DFT results

DFT-HSE06 predicts that Au(AsF6)F (Imma) has a theoretical bandgap energy of 2.6 eV.
DFT-r2SCAN gives Y4IrGe8 (Pmm2) a theoretical bandgap energy of 0.0 eV.
DFT-HSE06 predicts that MgTi2O4 (P1) has a theoretical bandgap energy of 2.1 eV.
DFT-r2SCAN predicts that Ti3Fe3N (Fd-3m) has a theoretical bandgap energy of 0.0 eV.
DFT-HSE06 gives TeBr4 (C2/c) a theoretical bandgap energy of 2.9 eV.
DFT-r2SCAN gives NiRhCu2 (P4mm) a theoretical bandgap energy of 0.0 eV.
DFT-HSE06 predicts that PbPa2Se6 (P-31m) has a theoretical bandgap energy of 1.4 eV.
DFT-r2SCAN predicts that PtZnIn (F-43m) has a theoretical bandgap energy of 0.0 eV.
DFT-r2SCAN gives Fe2NiIr6 (P42/mnm) a theoretical bandgap energy of 0.0 eV.
DFT-HSE06 gives Fe3RuIr4 (Pmma) a theoretical bandgap energy of 0.0 eV.
DFT-HSE06 gives Ni5S8 (F-43m) a theoretical bandgap energy of 0.0 eV.
DFT-r2SCAN predicts that Sc2Ni2Rh4P (I4/mmm) has a theoretical bandgap energy of 0.0 eV.